Calculated properties

| compound | system | functional | remark | Sm incorporation energy from bixbyite Sm2O3 with monoclinic HfO2 formed [eV per Sm] | dopant-induced shift in the vacuum-level step ΔE_vac (dopant side minus far side) [eV] |
|---|---|---|---|---|---|
| unsupported 6-cation-layer HfO2 (-111) slab cleaved from the monoclinic P21/c phase | bare, doped with 2 Sm for Hf and 1 O vacancy per 44 Å² cell, dopants in the second cation layer | PBEsol on r2SCAN+rVV10 geometries | not checked against measurements; includes a move of the O vacancy to the surface | 0.355 | -0.23 |